First-principles data

| Crystal | System | Theory | Remark | Fermi contact coupling A<sub>iso</sub> of ¹⁷O [MHz] | ¹⁷O hyperfine coupling A<sub>xx</sub> (smallest-magnitude principal value) [MHz] | ¹⁷O hyperfine coupling A<sub>yy</sub> (intermediate-magnitude principal value) [MHz] | Largest-magnitude principal value of the ¹⁷O hyperfine tensor [MHz] |
|---|---|---|---|---|---|---|---|
| a-In–Ga–Zn–O with cation ratio In:Ga:Zn = 1:4:1 | O atom (neighbours Ga at 1.80 Å (which has 3 O), Ga at 1.86 Å (4 O), In at 2.60 Å (6 O); 2.96 Å from the defect) at an O vacancy (charge +1; the missing O was bonded to 1 In and 2 Ga; nearest metals Ga at 1.8 Å, Ga at 1.9 Å, In at 2.2 Å, Ga at 3.0 Å and Ga at 3.2 Å) | HSE06 on r2SCAN geometries | not checked against measurements; a learned potential made the glass; this form is never the stable one in HSE06 | -26.2 | -12.2 | -13.0 | -53.3 |
| amorphous InGaZnO<sub>4</sub> | O atom (neighbours Zn at 1.96 Å (which has 4 O), Ga at 2.07 Å (5 O), In at 2.28 Å (6 O), In at 2.31 Å (5 O); 2.84 Å from the defect) at an O vacancy holding two H (charge +1; as one H on metal and a hydroxyl; the missing O was bonded to 1 In and 2 Ga; nearest metals Ga at 2.0 Å, Ga at 2.2 Å, In at 2.3 Å, Zn at 2.9 Å and Zn at 3.0 Å) | DFT-r2SCAN | not checked against measurements; a learned potential made the glass; it may ionize in a larger cell; this form is never the stable one in HSE06 | -65.7 | -58.5 | -58.6 | -80.0 |
| In-Ga-O in the amorphous phase (In:Ga at. ratio 1:2) | O atom (neighbours Ga at 1.92 Å (which has 5 O), In at 2.12 Å (6 O), In at 2.12 Å (4 O); 4.43 Å from the defect) at an O vacancy holding one H (charge 0; as H on metal; the missing O was bonded to 1 In and 2 Ga; nearest metals Ga at 1.6 Å, Ga at 1.7 Å, In at 2.9 Å, Ga at 3.1 Å and Ga at 3.2 Å) | LAK on r2SCAN geometries | not checked against measurements; a learned potential made the glass; this form is never the stable one in HSE06 | -49.3 | -38.7 | -39.0 | -70.4 |
| a-In–Ga–Zn–O with cation ratio In:Ga:Zn = 2:1:3 | O atom (neighbours Zn at 2.05 Å (which has 5 O), Zn at 2.08 Å (4 O), In at 2.16 Å (5 O), In at 2.16 Å (5 O); 3.47 Å from the defect) at an O vacancy (charge +1; the missing O was bonded to 2 In and 2 Zn; nearest metals In at 1.8 Å, Zn at 1.8 Å, Zn at 2.4 Å, In at 2.4 Å and Zn at 3.7 Å) | LAK on r2SCAN geometries | not checked against measurements; a learned potential made the glass; it may ionize in a larger cell; this form is never the stable one in HSE06 | -43.3 | -34.0 | -34.2 | -61.8 |
| amorphous Ga2O3 | O atom (neighbours Ga at 1.82 Å (which has 4 O), Ga at 1.85 Å (3 O), Ga at 2.18 Å (5 O); 2.17 Å from the defect) at an O vacancy holding one H (charge 0; as H on metal; the missing O was bonded to 3 Ga; nearest metals Ga at 2.2 Å, Ga at 2.4 Å, Ga at 2.6 Å, Ga at 3.1 Å and Ga at 3.3 Å) | DFT-r2SCAN | not checked against measurements; a learned potential made the glass; this form is never the stable one in HSE06 | -48.4 | -37.3 | -38.3 | -69.5 |
| a-In–Ga–Zn–O with cation ratio In:Ga:Zn = 3:2:1 | O atom (neighbours Ga at 1.87 Å (which has 5 O), Ga at 2.00 Å (5 O), In at 2.25 Å (6 O); 2.87 Å from the defect) at an O vacancy holding one H (charge 0; as H on metal; the missing O was bonded to 1 In, 1 Ga and 1 Zn; nearest metals Ga at 1.9 Å, In at 2.0 Å, Zn at 2.3 Å, In at 2.8 Å and Ga at 3.0 Å) | DFT-r2SCAN | not checked against measurements; a learned potential made the glass; it may ionize in a larger cell; this form is never the stable one in HSE06 | -41.0 | -34.4 | -34.5 | -54.1 |
| Ga-Zn-O in the amorphous phase (Ga:Zn at. ratio 5:1) | O atom (neighbours Ga at 1.81 Å (which has 3 O), Ga at 1.88 Å (4 O), Ga at 1.97 Å (5 O); 1.94 Å from the defect) at an O vacancy (charge +1; the missing O was bonded to 3 Ga; nearest metals Ga at 1.7 Å, Ga at 1.7 Å, Ga at 1.9 Å, Ga at 3.2 Å and Zn at 3.3 Å) | HSE06 on r2SCAN geometries | not checked against measurements; a learned potential made the glass; this form is never the stable one in HSE06 | -42.1 | -25.8 | -26.4 | -74.0 |
| amorphous In-Ga-Zn oxide (In:Ga:Zn = 1:2:1) | O atom (neighbours In at 2.09 Å (which has 4 O), In at 2.11 Å (5 O), Zn at 2.16 Å (4 O), In at 2.25 Å (6 O); 3.73 Å from the defect) at an O vacancy holding one H (charge 0; as H on metal; the missing O was bonded to 1 In and 2 Zn; nearest metals Zn at 1.8 Å, Zn at 1.8 Å, In at 2.6 Å, Ga at 3.3 Å and Ga at 3.7 Å) | HSE06 on r2SCAN geometries | not checked against measurements; a learned potential made the glass; this form is never the stable one in HSE06 | -64.2 | -51.0 | -51.3 | -90.2 |
| a-In–Ga–Zn–O with cation ratio In:Ga:Zn = 1:1:2 | O atom (neighbours Ga at 1.85 Å (which has 4 O), Ga at 1.86 Å (3 O), In at 2.13 Å (6 O); 2.84 Å from the defect) at an O vacancy (charge +1; the missing O was bonded to 1 Ga and 3 Zn; nearest metals Ga at 1.6 Å, Zn at 2.0 Å, Zn at 2.1 Å, Zn at 2.3 Å and Zn at 3.3 Å) | HSE06 on r2SCAN geometries | not checked against measurements; a learned potential made the glass; this form is never the stable one in HSE06 | -35.2 | -25.3 | -25.5 | -54.9 |
| Ga-Zn-O in the amorphous phase (Ga:Zn at. ratio 1:1) | O atom (neighbours Ga at 1.81 Å (which has 4 O), Ga at 1.82 Å (3 O), Zn at 2.00 Å (5 O); 3.13 Å from the defect) at an O vacancy (charge +1; the missing O was bonded to 2 Ga and 1 Zn; nearest metals Ga at 1.9 Å, Zn at 2.2 Å, Ga at 2.9 Å, Ga at 3.0 Å and Ga at 3.6 Å) | DFT-r2SCAN | not checked against measurements; a learned potential made the glass; this form is never the stable one in HSE06 | -35.5 | -17.2 | -17.5 | -71.9 |
| Ga-Zn-O in the amorphous phase (Ga:Zn at. ratio 1:5) | O atom (neighbours Ga at 1.85 Å (which has 3 O), Zn at 2.01 Å (4 O), Zn at 2.06 Å (4 O), Zn at 2.08 Å (4 O); 2.84 Å from the defect) at an O vacancy (charge +1; the missing O was bonded to 2 Ga and 1 Zn; nearest metals Ga at 1.6 Å, Ga at 1.9 Å, Zn at 2.2 Å, Zn at 3.0 Å and Zn at 3.4 Å) | DFT-r2SCAN | not checked against measurements; a learned potential made the glass; the structure isn't a minimum in HSE06; this form is never the stable one in HSE06 | -27.9 | -18.0 | -18.1 | -47.7 |
| Ga-Zn-O in the amorphous phase (Ga:Zn at. ratio 2:1) | O atom (neighbours Ga at 1.81 Å (which has 4 O), Zn at 1.88 Å (4 O), Ga at 1.88 Å (3 O); 2.51 Å from the defect) at an O vacancy holding one H (charge 0; as H on metal; the missing O was bonded to 2 Ga and 2 Zn; nearest metals Ga at 1.9 Å, Zn at 2.1 Å, Ga at 2.1 Å, Zn at 3.2 Å and Ga at 3.2 Å) | HSE06 on r2SCAN geometries | not checked against measurements; a learned potential made the glass; this form is never the stable one in HSE06 | -21.4 | -14.2 | -14.6 | -35.4 |